Simulation summary

Crystal & Symmetry & Functional & Result \\
\hline
Cs2PbCeSe4 & P2/m & r²SCAN+rVV10 & electron density of states mass 21 m_e; effective density of conduction states at 300 K 2.4e+21 per cm³; distance to the next conduction band 0.01 eV; hole mass 0.91 m_e; hole density of states mass 1.3 m_e; effective density of valence states at 300 K 3.7e+19 per cm³ \\
Li4P2O8·4H2O & P21/c & DFT-r2SCAN & electron density of states mass 5.8 m_e; effective density of conduction states at 300 K 3.5e+20 per cm³; distance to the next conduction band 0.00 eV; hole mass 30 m_e; hole density of states mass 20 m_e; effective density of valence states at 300 K 2.3e+21 per cm³ \\
Ag4SiSe4 & Cm & DFT-r2SCAN & electron density of states mass 0.27 m_e; effective density of conduction states at 300 K 3.6e+18 per cm³; distance to the next conduction band 1.82 eV; hole mass 1.6 m_e; hole density of states mass 3.5 m_e; effective density of valence states at 300 K 1.6e+20 per cm³ \\
TlLaTeSe & R3m & r²SCAN+rVV10 & electron density of states mass 2.9 m_e; effective density of conduction states at 300 K 1.2e+20 per cm³; distance to the next conduction band 0.39 eV; hole mass 0.33 m_e; hole density of states mass 0.33 m_e; effective density of valence states at 300 K 4.7e+18 per cm³ \\
ordered Cs0.8Rb0.2I & Immm & r²SCAN+rVV10 & electron density of states mass 0.35 m_e; effective density of conduction states at 300 K 5.2e+18 per cm³; distance to the next conduction band 0.41 eV; hole mass 3.0 m_e; hole density of states mass 5.7 m_e; effective density of valence states at 300 K 3.4e+20 per cm³ \\
BaGeSe3 & C2/m & r²SCAN+rVV10 & electron density of states mass 0.76 m_e; effective density of conduction states at 300 K 1.7e+19 per cm³; distance to the next conduction band 0.18 eV; hole mass 0.85 m_e; hole density of states mass 1.8 m_e; effective density of valence states at 300 K 6.3e+19 per cm³ \\
SrLaAgSe3 & Cmcm & r²SCAN+rVV10 & electron density of states mass 1.0 m_e; effective density of conduction states at 300 K 2.6e+19 per cm³; distance to the next conduction band 0.16 eV; hole mass 1.1 m_e; hole density of states mass 1.2 m_e; effective density of valence states at 300 K 3.4e+19 per cm³ \\
VSe2O6 & P4cc & r²SCAN+U & electron density of states mass 5.7 m_e; effective density of conduction states at 300 K 3.4e+20 per cm³; distance to the next conduction band of its spin 0.00 eV; distance to the conduction bottom of the other spin 0.35 eV; hole mass 50 m_e; hole density of states mass 14 m_e \\
C12H20CoN2O12 & P-1 & r²SCAN+U+rVV10 & electron density of states mass 4.2 m_e; effective density of conduction states at 300 K 2.1e+20 per cm³; distance to the next conduction band of its spin 0.00 eV; hole density of states mass 19 m_e; effective density of valence states at 300 K 2.1e+21 per cm³; distance to the next valence band of its spin 0.31 eV \\
C14H15N5O4 & P-1 & r²SCAN+rVV10 & electron density of states mass 7.3 m_e; effective density of conduction states at 300 K 5e+20 per cm³; distance to the next conduction band 0.20 eV; hole mass 3.4 m_e; hole density of states mass 5.0 m_e; effective density of valence states at 300 K 2.8e+20 per cm³ \\
NaPuSnBr6 & P-31c & r²SCAN+rVV10 & electron density of states mass 9.6 m_e; effective density of conduction states at 300 K 7.5e+20 per cm³; distance to the next conduction band of its spin 0.00 eV; distance to the conduction bottom of the other spin 1.55 eV; hole density of states mass 24 m_e; effective density of valence states at 300 K 2.9e+21 per cm³ \\
AgRuTeO6 & P-31c & DFT-r2SCAN & electron density of states mass 3.9 m_e; effective density of conduction states at 300 K 1.9e+20 per cm³; distance to the next conduction band of its spin 0.00 eV; hole mass 2.2 m_e; hole density of states mass 2.7 m_e; effective density of valence states at 300 K 1.1e+20 per cm³ \\
Mn2VO3(PO4) & Cm & r²SCAN+U & electron density of states mass 3.2 m_e; effective density of conduction states at 300 K 1.4e+20 per cm³; distance to the next conduction band of its spin 0.28 eV; distance to the conduction bottom of the other spin 0.48 eV; hole mass 2.4 m_e; hole density of states mass 3.1 m_e \\
Na3OsH7 & P42/mnm & DFT-r2SCAN & electron density of states mass 2.0 m_e; effective density of conduction states at 300 K 7e+19 per cm³; distance to the next conduction band 0.38 eV; hole mass 16 m_e; hole density of states mass 18 m_e; effective density of valence states at 300 K 2e+21 per cm³ \\
CuNiO2 & C2/m & r²SCAN+U & electron density of states mass 8.9 m_e; effective density of conduction states at 300 K 6.6e+20 per cm³; distance to the next conduction band of its spin 1.64 eV; hole mass 1.7 m_e; hole density of states mass 1.9 m_e; effective density of valence states at 300 K 6.8e+19 per cm³ \\
C30H30O6S2 & C2 & r²SCAN+rVV10 & electron density of states mass 6.6 m_e; effective density of conduction states at 300 K 4.3e+20 per cm³; distance to the next conduction band 0.01 eV; hole mass 11 m_e; hole density of states mass 12 m_e; effective density of valence states at 300 K 9.9e+20 per cm³ \\
LiTlBr4 & I-4 & r²SCAN+rVV10 & electron density of states mass 0.55 m_e; effective density of conduction states at 300 K 1e+19 per cm³; distance to the next conduction band 3.53 eV; hole mass 2.1 m_e; hole density of states mass 6.0 m_e; effective density of valence states at 300 K 3.7e+20 per cm³ \\
MgPtNpO6 & P-31c & DFT-r2SCAN & electron density of states mass 10 m_e; effective density of conduction states at 300 K 8.2e+20 per cm³; distance to the next conduction band of its spin 0.00 eV; distance to the conduction bottom of the other spin 0.09 eV; hole mass 28 m_e; hole density of states mass 22 m_e \\
PbCu3TeO7 & Pnma & DFT-r2SCAN & electron density of states mass 2.9 m_e; effective density of conduction states at 300 K 1.3e+20 per cm³; distance to the next conduction band of its spin 0.13 eV; hole mass 6.1 m_e; hole density of states mass 7.4 m_e; effective density of valence states at 300 K 5e+20 per cm³ \\
Ca6EuO(PO4)4 & R-3m & DFT-r2SCAN & electron density of states mass 0.39 m_e; effective density of conduction states at 300 K 6e+18 per cm³; distance to the next conduction band of its spin 1.08 eV; distance to the conduction bottom of the other spin 0.14 eV; hole density of states mass 21 m_e; effective density of valence states at 300 K 2.4e+21 per cm³ \\
Rb2SF6 & Fm-3m & DFT-r2SCAN & electron density of states mass 4.2 m_e; effective density of conduction states at 300 K 2.2e+20 per cm³; distance to the next conduction band 0.36 eV; hole mass 7.3 m_e; hole density of states mass 20 m_e; effective density of valence states at 300 K 2.2e+21 per cm³ \\
Rb2As2P & Fmmm & r²SCAN+rVV10 & electron density of states mass 1.1 m_e; effective density of conduction states at 300 K 2.9e+19 per cm³; distance to the next conduction band 0.27 eV; hole mass 0.68 m_e; hole density of states mass 0.71 m_e; effective density of valence states at 300 K 1.5e+19 per cm³ \\
Cs3GeCl7 & P4/mbm & r²SCAN+rVV10 & electron density of states mass 2.7 m_e; effective density of conduction states at 300 K 1.1e+20 per cm³; distance to the next conduction band 0.00 eV; hole mass 4.2 m_e; hole density of states mass 20 m_e; effective density of valence states at 300 K 2.3e+21 per cm³ \\
Rb2KMnH6 & Fm-3m & DFT-r2SCAN & electron density of states mass 0.96 m_e; effective density of conduction states at 300 K 2.3e+19 per cm³; distance to the next conduction band of its spin 0.51 eV; distance to the conduction bottom of the other spin 0.16 eV; hole mass 17 m_e; hole density of states mass 16 m_e \\